With ωB97M-V/SMD//B3LYP-D4, we obtain for the first transition state in the aqueous cleavage of the Al-As bond of AlCl2(H2O)-AsH2 (a cluster model of AlAs) by acid hydrolysis with H3O⁺ (3 further explicit waters, etchant at 1 mol/L, hydrolysis; at this point: H transfer) a Al-As Wiberg bond order (bond to the leaving group) of 0.75, an intrinsic atomic orbital charge on the central Al of 1.05 e and an intrinsic atomic orbital charge on the leaving As of 0.02 e.